Computed values

Task: estimate the PET-OMat-S (machine-learned potential) result for USi2 (space group Cmmm).
Answer: lowest optical phonon frequency at Γ (imaginary shown as negative) -53.52 1/cm

Task: estimate the PET-MAD-S 1.6 (machine-learned potential) result for ordered Mg0.6Hg0.4S (space group I-4m2).
Answer: lowest optical phonon frequency at Γ (imaginary shown as negative) 24.84 1/cm

Task: estimate the SevenNet-l3i5 (machine-learned potential) result for AlVTa2O8 (space group I-4).
Answer: lowest optical phonon frequency at Γ (imaginary shown as negative) -75.63 1/cm

Q: What does DFT (r2SCAN) give for Sn3As4 (space group P-43m) (at 1 GPa)?
A: The lowest optical phonon frequency at Γ (imaginary shown as negative) is 58.88 1/cm.

Task: estimate the MACE-MPA-0 (machine-learned potential) result for LaTeSe2O (space group P4/nmm).
Answer: lowest optical phonon frequency at Γ (imaginary shown as negative) 35.29 1/cm

Q: What does DFT (r2SCAN) give for SmPt2Zn2 (space group P4/mmm)?
A: The lowest optical phonon frequency at Γ (imaginary shown as negative) is 82.14 1/cm.

Task: estimate the MACE-MPA-0 (machine-learned potential) result for Ba4Hf3TiO11 (space group P4mm).
Answer: lowest optical phonon frequency at Γ (imaginary shown as negative) 78.38 1/cm

Q: What does EAM (force field) give for PtPdCu3 (space group Imm2)?
A: The lowest optical phonon frequency at Γ (imaginary shown as negative) is 61.37 1/cm.

Q: What does hybrid DFT (HSE06) give for Sc2PdSi2 (space group C2/m)?
A: The lowest optical phonon frequency at Γ (imaginary shown as negative) is 103.9 1/cm.

Q: What does DFT (PBEsol) give for Rh2Ga2Sn (space group P-3m1)?
A: The lowest optical phonon frequency at Γ (imaginary shown as negative) is 94.17 1/cm.

Task: estimate the DFT (PBEsol) result for V5Fe (space group Cmmm).
Answer: lowest optical phonon frequency at Γ (imaginary shown as negative) 154.9 1/cm

Q: What does DFT (PBEsol) give for IrCu4 (space group Immm)?
A: The lowest optical phonon frequency at Γ (imaginary shown as negative) is 74.33 1/cm.